Compound  System  Theory  Remark  Result
free-standing (001) slab of antipolar orthorhombic (Pbca) ZrO2 with 6 cation layers  2 O removed from each face of the 53 Å² slab cell with 2 F added for each one, indexed using cell edges of 10.1, 5.3 and 5.1 Å  LDA on r2SCAN+rVV10 geometries  not checked against measurements; the bare film is only metastable  reaction energy relative to the bare film per O replaced by 2 F, consuming HF and releasing H2O (negative if favorable) -3.069 eV
Pca2_1 HfO2 (011) slab in vacuum (8 cation layers)  polar axis: c, adsorbed H2O: 3 per face, cell area: 37 Å²  r2SCAN+rVV10  this method missed its lab check; includes the effect of the field from its faces' net charge; the bare film is only metastable  energy of adsorption on the initially bare film, per H2O (negative when energetically favoured) -1.604 eV
Pca2_1 Hf0.5Zr0.5O2 (101) slab in vacuum (12 cation layers)  spontaneous polarization along c, Hf/Zr/Hf/Zr plane sequence, 3 H2O/37 Å² adsorbed on each face, 1 H⁺/37 Å² shifted from the + face to the − face  one-shot HSE06 on r2SCAN+rVV10 orbitals and geometries  not checked against measurements; the bare film is only metastable  H2O adsorption energy per cell relative to the bare film (negative = favorable) -8.901 eV